First-principles data

Task: estimate the r2SCAN+rVV10 result for the removal of one surface atom as GaBr3(g) on GaN(10-10), bare before modification, with each of 1.0 N per nm² replaced by 3 Br (0.99 nm² slab cell) (remark: not checked against measurements; an upper bound).
Answer: removal energy (at the easiest site found, with any ligands taken from the surface) 5.49 eV

Q: What does RPBE//r2SCAN+rVV10 give for the removal of one surface atom as GeCl(g) on half-OH, half-H terminated Ge(100)-(2×1) surface (one of each per dimer, every OH on the same side of the row) with Cl in place of 1.6 OH per nm² (1.28 nm² slab cell) (remark: not checked against measurements; an upper bound)?
A: The removal energy (at the easiest site found, with any ligands taken from the surface) is 3.48 eV.

Task: estimate the rev-vdW-DF2//r2SCAN+rVV10 result for the removal of one surface atom as SiF2(g) on silicon (100)-(2×1) with a single bromine on each dimer atom, after 5.1 Br per nm² are replaced by fluorine (1.18 nm² slab cell) (remark: not checked against measurements; an upper bound).
Answer: removal energy (at the easiest site found, with any ligands taken from the surface) 4.13 eV

Task: estimate the rev-vdW-DF2//r2SCAN+rVV10 result for the removal of one surface atom as Rh(g) on clean Rh(100) surface after uptake of 10.5 F atoms/nm² (1.15 nm² slab cell) (remark: not checked against measurements; an upper bound).
Answer: removal energy (at the easiest site found, with any ligands taken from the surface) 6.34 eV